Calculated properties

crystal & space group & system & theory & remark & result \\
\hline
monoclinic HfO2 & P21/c & Ba on Hf's site next to Ti on Hf's site, charge -3, spin 1/2, about C1 symmetry, nucleus: O with 3 Hf at 2.13 to 2.23 Å and 1 Ti at 2.24 Å, 2.24 Å from the atom with the most spin & r²SCAN on HSE06 geometries & - & ¹⁷O NQCC -0.39 MHz; ∫(ρ↑ − ρ↓) dV over the atom's Voronoi cell 0.018 electrons \\
monoclinic ZrO2 & - & Pd on the Zr site, charge +2, spin 1, about C1 symmetry, nucleus: O with 3 Zr at 2.06 to 2.14 Å, 4.75 Å from the atom with the most spin & PBEsol on HSE06 geometries & a lower, rearranged state exists; the sign means little, as η is near 1 & ¹⁷O NQCC -1.01 MHz \\